Simulation summary

karrooite (Ti2MgO5) [Cmcm, No. 63], Ir(Mg), 1 in 6
functional: LDA
remark: doubtful
net spin moment of the cell: 0.001 μB
largest spin moment on one atom: 0.001 μB